| Formula | System | Method | Remark | Energy of the oxygen-poor interface relative to the stoichiometric one (uncorrected, chemical potential set by O2 at 0 K) [eV per O removed] |
|---|---|---|---|---|
| a shorted capacitor of polar (Pca21) Hf0.5Zr0.5O2 (001) between W(110) electrodes | 8 cation planes thick, ordered alloy, bcc W strained to fit the film, abrupt single-domain model, polarization counted from cubic fluorite, with 1 O removed for each outermost cation at its top interface, polarized toward the top interface | RPBE on r2SCAN+rVV10 geometries | not checked against measurements; includes any change in the interface's reconstruction | 4.06 |